Calculated properties

r²SCAN+D4 run on rhombohedral K4Sb2Zn [#166], +1% biaxial strain in the (10-10) plane finished: energy relative to the unstrained cell = 0.858 meV/atom, mean in-plane stress, positive in tension = 0.320 GPa
r2SCAN run on tetragonal Al3P2Sb [#119], +2% biaxial strain in the (001) plane finished: strain normal to the (001) plane = -2.016 %
PET-OMAD-S (machine-learned potential) run on stannite Cu2HgGeS4 [I-42m], +1% biaxial strain in the (110) plane, other dimensions held finished: energy relative to the unstrained cell = 2.070 meV/atom, mean in-plane stress, positive in tension = 1.659 GPa
PBEsol run on cubic HfO7Ta2 [#205] finished: formation energy = -2.97 eV/atom
r²SCAN+D3(BJ)-ATM run on rhombohedral Au8F6S [#148] finished: formation energy = -0.52 eV/atom
r²SCAN+D3(BJ) run on monoclinic NbS2 [#8] finished: volume = 19.4 Å³/atom
HSE06 run on tetragonal Ba3Lu2O7 [#139], at 3 GPa finished: volume = 16.4 Å³/atom
HSE06 run on hexagonal C3Ca3Se [#187], -1.5% uniaxial strain along [0001] (remark: without LO-TO splitting) finished: highest zone-center phonon frequency = 1771 cm-1
HSE06 run on 2H delafossite AgAlO2, +3% uniaxial strain along [0001] finished: theoretical smallest direct gap = 3.490 eV
PBEsol run on Sr3Ga2SnGe [Imm2] (remark: without LO-TO splitting) finished: highest zone-center phonon frequency = 251 cm-1
r²SCAN+D3(BJ)-ATM run on TeSe3O [P1], +2% biaxial strain in the (010) plane finished: volume = 26.8 Å³/atom
HSE06 run on tetragonal BeLi2SnTe4 [#82] finished: theoretical band gap = 1.75 eV
LDA run on tetragonal AuCs5S2Se [#123] finished: hole mass (harmonic mean over directions) = 1.194 m_e
PBEsol run on tetragonal Mo2Si8VW [#123] finished: phonon-limited resistivity at 300 K = 23.4 μΩ cm
PBEsol run on trigonal In2Rh2Sn [#164], -3% biaxial strain in the (0001) plane finished: lowest optical phonon at the zone centre (negative if imaginary) = 125.2 cm⁻¹
PBEsol run on hexagonal GeNV2 [#194] finished: formation energy = -0.87 eV/atom